Calculated properties

HfTe5 (hafnium pentatelluride), freestanding sheet, in-plane εxx = εyy = -1.5%
functional: LAK
work function: 4.21 eV

TaSe2 (tantalum diselenide), freestanding sheet
functional: r²SCAN
work function: 4.77 eV

CuSnO2, sheet, -1% uniaxial strain along a shortest lattice vector
functional: PBE+D3(BJ)
remark: doubtful
work function: 4.88 eV

WVSe2Te2, sheet, +3% uniaxial strain along a shortest lattice vector
functional: GGA-PBEsol
remark: doubtful
work function: 4.77 eV

Nb2Mo2S5Se3, sheet
functional: revPBE
work function: 5.67 eV

SnSiSSe3, freestanding sheet
functional: LDA
remark: doubtful
work function: 5.83 eV

NbW2S5Se, sheet, +3% uniaxial strain along a shortest lattice vector
functional: GGA-PBE
remark: doubtful
work function: 5.81 eV

VGe2As, freestanding sheet, in-plane εxx = εyy = +1%
functional: GGA-PBE
remark: doubtful
work function: 4.41 eV

TaMoSe3Te, freestanding sheet, in-plane εxx = εyy = -1%
functional: GGA-PBEsol
remark: doubtful
work function: 5.38 eV

GeBi2Se4, freestanding sheet
functional: GGA-PBEsol
remark: doubtful
work function: 5.63 eV

NbWTe4, freestanding sheet
functional: LDA
work function: 5.19 eV

W2Mo2STe7, freestanding sheet
functional: LDA
remark: doubtful
work function: 4.71 eV

VSnS4, sheet, -1% biaxial strain in its plane
functional: r²SCAN
work function: 6.17 eV

VSSe, freestanding sheet
functional: WC
work function: 5.32 eV

Sr2CuO2I2, freestanding sheet, in-plane εxx = εyy = -0.5%
functional: GGA-PBE
work function: 6.07 eV

TiSe2, sheet, -1.5% biaxial strain in its plane
functional: r²SCAN
work function: 5.42 eV